{"compound": "EuMgPb", "space_group": "Pnma", "method": "DFT-r2SCAN", "G [GPa]": 26.7, "elastic modulus (E) [GPa]": 65.0, "Poisson's ratio ν": 0.22, "density ρ [g/cc]": 7.29, "bulk modulus under hydrostatic loading [GPa]": 37.5, "universal anisotropy index (5G_V/GR + KV/KR − 6)": 0.44}
{"compound": "SrMg9Zn2", "space_group": "I41/amd", "method": "DFT-r2SCAN", "G [GPa]": 31.3, "elastic modulus (E) [GPa]": 74.3, "Poisson's ratio ν": 0.19, "density ρ [g/cc]": 2.63, "bulk modulus under hydrostatic loading [GPa]": 39.6, "universal anisotropy index (5G_V/GR + KV/KR − 6)": 0.00}
{"compound": "Sr5YIn6", "space_group": "Immm, No. 71", "method": "DFT-r2SCAN", "G [GPa]": 19.8, "elastic modulus (E) [GPa]": 49.9, "Poisson's ratio ν": 0.26, "density ρ [g/cc]": 5.26, "bulk modulus under hydrostatic loading [GPa]": 34.9, "universal anisotropy index (5G_V/GR + KV/KR − 6)": 1.7}
{"compound": "ZnFe(PO4)2", "space_group": "P21/m, No. 11", "method": "r2SCAN+U", "G [GPa]": 35.7, "elastic modulus (E) [GPa]": 87.5, "Poisson's ratio ν": 0.22, "density ρ [g/cc]": 3.78, "bulk modulus under hydrostatic loading [GPa]": 52.7, "universal anisotropy index (5G_V/GR + KV/KR − 6)": 2.1}